According to DFT-HSE06, the vacancy–hydrogen complex (V_B–H_i) in cubic BN (charge +1, spin 3/2, about C3v symmetry, nucleus: N with 1 H at 1.03 Å and 3 B at 1.56 Å, 2.78 Å from the atom with the most spin) (remark: a state with opposed spins is lower; not HSE06's ground state) has a principal ¹⁴N hyperfine value (smallest in size) of -0.01 MHz, a principal ¹⁴N hyperfine value (middle in size) of -0.01 MHz, a principal ¹⁴N hyperfine value (largest in size) of 4.58 MHz and a core-polarization part of the isotropic ¹⁴N hyperfine coupling of -1.71 MHz.
At the DFT-HSE06 level, Pd on Al's site in wurtzite AlN [P63mc] (charge -1, spin 1, about Cs symmetry, nucleus: N with 3 Al at 1.81 to 1.85 Å and 1 Pd at 2.14 Å, 2.14 Å from the atom with the most spin, mean of 2 alike) shows a principal ¹⁴N hyperfine value (smallest in size) of 0.68 MHz, a principal ¹⁴N hyperfine value (middle in size) of 2.34 MHz, a principal ¹⁴N hyperfine value (largest in size) of 8.37 MHz and a core-polarization part of the isotropic ¹⁴N hyperfine coupling of -2.83 MHz.
At the DFT-HSE06 level, the iron–tin complex (Fe_Ga–Sn_Ga) in alpha-GaN (charge +1, spin 5/2, about Cs symmetry, nucleus: N with 3 Ga at 1.95 Å and 1 Fe at 1.96 Å, 1.96 Å from the atom with the most spin, mean of 2 alike) shows a principal ¹⁴N hyperfine value (smallest in size) of 3.65 MHz, a principal ¹⁴N hyperfine value (middle in size) of 3.86 MHz, a principal ¹⁴N hyperfine value (largest in size) of 6.70 MHz and a core-polarization part of the isotropic ¹⁴N hyperfine coupling of -1.57 MHz.
At the DFT-HSE06 level, an interstitial iridium atom (Ir_i) in β-Si3N4 [P63/m, No. 176] (charge +2, spin 1/2, about Ci symmetry, nucleus: N with 3 Si at 1.78 to 1.81 Å and 1 Ir at 2.26 Å, 2.26 Å from the atom with the most spin, mean of 2 alike) shows a principal ¹⁴N hyperfine value (smallest in size) of 1.62 MHz, a principal ¹⁴N hyperfine value (middle in size) of 1.71 MHz, a principal ¹⁴N hyperfine value (largest in size) of 2.68 MHz and a core-polarization part of the isotropic ¹⁴N hyperfine coupling of 0.03 MHz.